At the r²SCAN level, LaNi₂Ir₃ (P6/mmm) shows a shear modulus of elasticity of 90.6 GPa, an E of 238 GPa, a Poisson's ratio of 0.31, a D_calc of 14.2 g/cc, a bulk modulus (K) of 214 GPa and a universal anisotropy index A^U of 0.11.

At the r²SCAN level, Tb₂NiAs₂ (P6₃/mmc) shows a shear modulus of elasticity of 54.9 GPa, an E of 140 GPa, a Poisson's ratio of 0.27, a D_calc of 8.44 g/cc, a bulk modulus (K) of 102 GPa and a universal anisotropy index A^U of 0.18.